Calculated properties

Crystal, Space group, Case, Theory, Result
Ag2InSnSb2, "R3m, No. 160", "-2.25% [0001] uniaxial strain, lateral dimensions fixed", HSEsol, density of states N(E) averaged over approximately E_F ± 0.2 eV 0.272 states/eV per atom; E(ε) − E(0) 3.094 meV atom⁻¹; applied uniaxial stress (σ > 0 for tension) -1.803 GPa
Nb5Mo3, "P4/mmm, No. 123", 4.5 GPa, mBEEF, density of states N(E) averaged over approximately E_F ± 0.2 eV 0.680 states/eV per atom